We ran r²SCAN on a CaSr$_{2}$O$_{3}$(10$\bar{1}$0) slab (space group P$\bar{3}$m1) (9.2 Å film) and found that its ionisation energy is 3.15 eV.

When arsenic incorporated on the germanium sublattice (As$_{Ge}$) in CdRb$_{2}$Ge (space group Cmcm) (1 in 8) is calculated with r2SCAN+SOC (remark: doubtful: it includes the strain energy of another functional's geometry), the substitutional energy is -0.88 eV.

We ran HSE06 on ruthenium incorporated on the iridium sublattice (Ru$_{Ir}$) in IrBaO$_{5}$ (space group P$\bar{1}$) (1 in 4) (remark: doubtful: a missing or small moment may come from starting with too little spin, or none) and found that its average DOS within approximately ±0.4 eV of the Fermi level is 0.190 states/eV per atom.

We ran r2SCAN+SOC on a Rh$_{3}$Ir$_{7}$(010) slab (space group C2/m) (5.7 Å film) and found that its work function Φ is 5.29 eV.

When In$_{4}$AgCu$_{3}$Zr$_{3}$HfMg$_{4}$ (space group R3m) is calculated with PET-OMAD-S (machine-learned potential), the E$_{form}$ is -0.12 eV/atom.

When a CrMgRbF$_{6}$(11$\bar{2}$0) slab (space group P312) (5.2 Å film) is calculated with PBEsol+U, the total magnetic moment per atom is 0.33 μB per atom.

We ran PBEsol on Ga substituting for Zn in SrMgZn2F8 (space group Cmmm) (1 in 8) and found that its substitutional energy is 1.20 eV.

We ran PET-MAD-S 1.6 (machine-learned potential) on ordered ZrRhSb$_{0.25}$As$_{0.75}$ (space group P$\bar{4}$3m) and found that its bulk modulus B is 147 GPa.